paramontroseite VO2 (Pnma), (100) surface, 4.6 Å film by WC => magnetic moment per atom 0.3 μB/atom
(112̄0) ScVO₃ surface (R3̄, rhombohedral), 7.7-Å-thick slab by r²SCAN => magnetic moment per atom 0.4 μB/atom